r2SCAN+SOC run on C2 Ti2 W1 in R3m, point defect Hf(Ti) (3-fold site), 1 in 14 finished: density of states within about 0.4 eV of the Fermi energy = 0.271 states/eV per atom
DFT-LDA run on As4 Au1 Ca2 Pd3 in P-4m2 finished: density of states within about 0.4 eV of the Fermi energy = 0.363 states/eV per atom
DFT (PBEsol) run on Ta2GaC MAX phase, point defect Zr(Ta), 1 in 16 finished: density of states within about 0.4 eV of the Fermi energy = 0.351 states/eV per atom
r2SCAN-L run on A15 Nb3Ge in Pm-3n, Sc substituting for Nb, 16.7% Sc finished: density of states within about 0.4 eV of the Fermi energy = 1.123 states/eV per atom
DFT (PBEsol) run on Sc6CuTe2 in P-62m, S substituting for Te, 1 in 6 finished: density of states within about 0.4 eV of the Fermi energy = 1.118 states/eV per atom
HSE06 hybrid DFT run on Ga1 Pd9 Sn2 in P4/mmm, point defect Zn(Pd) (site 4 of 4), 2.78% Zn finished: density of states within about 0.4 eV of the Fermi energy = 0.249 states/eV per atom
r2SCAN meta-GGA run on Co2 Ge1 Sn1 Zn2 in Amm2 finished: density of states within about 0.4 eV of the Fermi energy = 0.575 states/eV per atom
DFT-LDA run on Sn2GeSi in P-3m1, neutral Ge-on-Sn antisite (next to 1 Ge and 3 Sn), 32-atom cell finished: density of states within about 0.4 eV of the Fermi energy = 0.247 states/eV per atom
r2SCAN meta-GGA run on Ta2Nb2CN3 in P-3m1, O substituting for N (next to 6 Ta), 8.33% O finished: density of states within about 0.4 eV of the Fermi energy = 0.328 states/eV per atom
HSE06 hybrid DFT run on TaCr2 in Fd-3m, Mo substituting for Ta, 25% Mo finished: density of states within about 0.4 eV of the Fermi energy = 0.761 states/eV per atom
vdW-DF2 run on Pt2 Ru1 Si6 Zr6 in Immm finished: density of states within about 0.4 eV of the Fermi energy = 0.607 states/eV per atom
r2SCAN meta-GGA run on In1 N1 Zr3 in Cmcm, point defect C(N), 1 in 6 finished: density of states within about 0.4 eV of the Fermi energy = 0.545 states/eV per atom
r2SCAN meta-GGA run on Au2 Ga2 Mg1 Sr1 in C2/m finished: density of states within about 0.4 eV of the Fermi energy = 0.330 states/eV per atom
DFT (PBEsol) run on Mg2 Mo1 O6 W1 in R3, point defect Zn(Mg) (site 1 of 2), 1 in 8 finished: density of states within about 0.4 eV of the Fermi energy = 0.400 states/eV per atom, spin polarization ratio near the Fermi energy = -27.57 %, total magnetic moment per cell = 7.969 Bohr magnetons, maximum site-projected spin moment = 1.318 Bohr magnetons
r2SCAN meta-GGA run on Au1 Ni5 Te8 in I-4m2, point defect Co(Ni) (4-fold site), 1 in 10 finished: density of states within about 0.4 eV of the Fermi energy = 0.600 states/eV per atom
AM05 run on C11b Cr2Al, point defect Re(Cr), 1 in 18 finished: density of states within about 0.4 eV of the Fermi energy = 0.775 states/eV per atom